DFT results

formula  symmetry  method  result
Mn1 Ni12 Zn3  P4/mmm, No. 123  r2SCAN  magnetization 0.61 T; P(EF) -46 %
Cs1 Ge1 Pu1 Se3  P2₁/m, No. 11  r2SCAN+rVV10 shifted to the HSE06 gap  refractive index at 589 nm at 17° to the c axis 2.50; real part of the refractive index at 589 nm with the electric field 38° off the a axis 2.86; b-axis refractive index at 589 nm 3.23